Simulation summary

Formula & Symmetry & Case & Method & Remark & Result \\
\hline
molybdenum phosphide & P$\bar{6}$m2 & In-for-P substitution, Δμ$_i$ ≤ 0 and vacancy E$_f$ ≥ 0 as the only bounds on the rich limits, no limits from other compounds & r²SCAN & not checked against measurements & In impurity formation energy in the Mo-rich limit, referenced to bulk In 2.16 eV; In impurity formation energy in the P-rich limit, referenced to bulk In 3.57 eV \\
iridium monosilicide & Pnma & Ni-for-Ir substitution & optB86b-vdW on r2SCAN geometries & not checked against measurements & Ni impurity formation energy, referenced to bulk Ni and bulk Ir 0.01 eV \\
ruthenium metal & P6$_3$/mmc & substitutional K & r²SCAN & not checked against measurements & dissolution energy of K, referenced to bulk K 6.61 eV \\
interstitial Na in amorphous Ta$_4$N & - & relaxation started from the biggest holes in the network, averaged over sites & RPBE on r2SCAN geometries & not checked against measurements; a learned potential made the glass & E$_{sol}$ (ref. bulk Na) 2.62 eV \\
molybdenum monocarbide & P$\bar{6}$m2 & Re-for-Mo substitution & PBEsol on r2SCAN geometries & not checked against measurements & Re impurity formation energy, referenced to bulk Re and bulk Mo 0.01 eV \\
Ta2N & P-31m & Os on N's site, the lowest of the inequivalent sites, rich limits set by the pure elements or spontaneous vacancies, ignoring other compounds & PBEsol on r2SCAN geometries & not checked against measurements & Os impurity formation energy in the Ta-rich limit, referenced to bulk Os 5.19 eV; Os impurity formation energy in the N-rich limit, referenced to bulk Os 8.36 eV \\
RhAl & Pm-3m & In on Al's site & optB86b-vdW on r2SCAN geometries & not checked against measurements & In impurity formation energy, referenced to bulk In and bulk Al 1.93 eV \\
interstitial In in amorphous Ta$_{75}$Si$_{25}$ & - & relaxation started from the biggest holes in the network, averaged over sites & RPBE on r2SCAN geometries & not checked against measurements; a learned potential made the glass & E$_{sol}$ (ref. bulk In) 2.67 eV \\
tantalum mononitride & P$\bar{6}$m2 & Fe-for-N substitution & RPBE on r2SCAN geometries & not checked against measurements; may not be converged with the cell's size & heat of solution of iron (references: bulk Fe, N$_2$) 8.25 eV \\
ScAl & Pm$\bar{3}$m & Mn-for-Sc substitution & PBEsol on r2SCAN geometries & not checked against measurements & Mn impurity formation energy, referenced to bulk Mn and bulk Sc 1.24 eV \\
HfC & Fm-3m & Na on Hf's site & PBEsol on r2SCAN geometries & not checked against measurements & Na impurity formation energy, referenced to bulk Na and bulk Hf 7.50 eV \\
zirconium disilicide & Cmcm & interstitial Be atom & r²SCAN & not checked against measurements & dissolution energy of Be, referenced to bulk Be 0.90 eV \\
Al & Fm-3m & Cd on Al's site & PBEsol on r2SCAN geometries & not checked against measurements & dissolution energy of Cd, referenced to bulk Cd 0.51 eV \\
an extra Ni atom in hydrogenated amorphous silicon carbonitride (SiCN:H) with 21% H & - & charge +1, Fermi level at mid-gap, mean over cells' lowest sites & r²SCAN & not checked against measurements; the glass is a bond-switching model; the guest binds to a flaw of the glass in some cells; the glass settled further in some cells & E$_{sol}$ (ref. bulk Ni) 1.28 eV; E$_{sol}$ (ref. free Ni atom) -3.31 eV \\
a-GeS$_2$ & - & one NH3 molecule, lowest-energy site in one cell, centered 1.3 Å from the nearest atom of the pristine glass, shortest contact N–Ge 1.98 Å & r2SCAN+rVV10 & not checked against measurements; a learned potential made the glass & binding energy of the dissolved species in the host (free gas as zero, negative if bound) -1.10 eV; ZPE correction to E$_{sol}$ 0.13 eV \\
ruthenium aluminide & Pm$\bar{3}$m & iodine trapped by the ruthenium vacancy, 7 Ru and 7 Al neighbouring I, after migration of one Al from its own sublattice to that of Ru, energy to create the vacancy included, I supplied by HI liberating H$_2$, Ru removed to a pure Ru reservoir & PBEsol on rescaled r2SCAN geometries & not checked against measurements & dissolution energy neglecting zero-point vibrations 3.41 eV; impurity solution energy after r2SCAN zero-point correction 3.44 eV \\